Simulation summary

[r2SCAN+rVV10] amorphous As2Se3, one Ar atom, at one cell's bottleneck, centred 1.71 Å from the nearest atom of the undisturbed glass, closest contact Ar to As 3.07 Å (remark: a learned potential made the glass; a lower path may be missing; the top is approximate, as no saddle converged): site-to-site jump distance across the barrier = 4.9 Å, maximum host-atom displacement between the endpoints of the migration step = 2.4 Å, saddle-point energy of that single hop relative to its higher-energy endpoint (lower-precision settings) = 0.10 eV, activation energy for that single hop out of the deeper well (coarser computational settings) = 1.09 eV
[r2SCAN meta-GGA] a-InGaZnO (In:Ga:Zn = 1:3:6), O atom (bonded to 1 Ga and 3 Zn; 2.95 Å from the defect) at interstitial H (charge -1; as a hydroxyl; nearest metals Zn at 2.3 Å, Zn at 2.3 Å, Zn at 2.6 Å, Zn at 2.7 Å and In at 2.8 Å) (remark: such values missed their lab check; a learned potential made the glass; metals trap two of the electrons, and in HSE06 such forms are almost never as stable as charge +1): ¹⁷O quadrupole coupling constant (C_Q) = -1.58 MHz, asymmetry ηQ of the quadrupole coupling tensor = 0.25
[a mean-field microkinetic model on rev-vdW-DF2 (worse than guessing on published processes)] thermal ALD process for Mo₂N with a Mo(CO)₆ dose, then a NH₃ dose, on Mo/N-terminated β-Mo₂N(001), doses: 10 Pa for 2 s then 100 Pa for 10 s, with 5 s purges (remark: this model missed its lab check; the model lacks some of a nitride's states, so a lack of growth may be false; growth from the precursor alone may be false; the model has no sink for the precursor's carbon, so any that stays limits growth; saturation is unsure, as dense layers rebuild the surface; unlimited, CVD-like growth from an endless supply of gas, off the film's composition, with solid C favoured; the amount may depend on the film's assumed reach): net Mo deposition per ALD cycle at 300 °C = 41 atoms/nm², net N deposition per ALD cycle at 300 °C = 41 atoms/nm²
[HISS] hexagonal germanium dioxide, Ti atom occupying a Ge lattice site, spin magnetic moments of 1 and 0 μB in charge states +1 and 0, respectively (remark: the same atoms are lower as another defect; such values missed their lab check): Franck–Condon relaxation energy in charge state +1 after a vertical transition from charge state 0 = 1.30 eV, Huang–Rhys factor on the q = +1 potential energy surface, starting from the q = 0 structure = 33, effective phonon energy at charge +1, +1/0 configuration coordinate = 34 meV, Franck–Condon relaxation energy in charge state 0 after a vertical transition from charge state +1 = 1.64 eV, Huang–Rhys factor on the q = 0 potential energy surface, starting from the q = +1 structure = 34, effective phonon energy at charge 0, +1/0 configuration coordinate = 45 meV